Compound; Space group; Functional; Volume [Å³ per atom]
LiLu2Ir; Fm-3m; DFT (r2SCAN); 19.3
HfIr₂Zn; No. 225; DFT (r2SCAN); 15.4
SrCaCu₂; No. 160; r²SCAN+rVV10; 28.3
ZrPd6Te; P4/mmm; DFT (r2SCAN); 16.4
Li₂GaMoF₈; No. 65; r²SCAN+U; 11.2
La₂Ni₄AgSi₃; No. 115; DFT (r2SCAN); 16.7
Ba4PbTi3O12; Im-3m; DFT (r2SCAN); 13.4
CaPaF₆; No. 225; DFT (r2SCAN); 22.1
NaCu2TaSe4; P-42m; r²SCAN+rVV10; 27.8
Sc₄NiRu₃; No. 123; DFT (r2SCAN); 16.1
BaZn5Ga7; Imm2; DFT (r2SCAN); 18.2
Ba3MgZn2; P4/mmm; DFT (r2SCAN); 36.4